* NaOH (space group Pbcm, no. 57): DFT-PBEsol distance from H to its farthest first-shell neighbor 0.988 Å
* HFeO2 (space group Pmn21, no. 31), (001) in-plane biaxial strain of +0.8%: DFT-PBEsol distance from H to its farthest first-shell neighbor 1.076 Å, lattice strain perpendicular to the (001) planes -0.517 %
* H2MnFeO4 (space group Pmc21, no. 26): DFT-r2SCAN distance from H to its farthest first-shell neighbor 0.994 Å
* delta-H3AlO3, (001) in-plane biaxial strain of -1%: DFT-PBE distance from H to its farthest first-shell neighbor 1.004 Å, lattice strain perpendicular to the (001) planes 0.186 %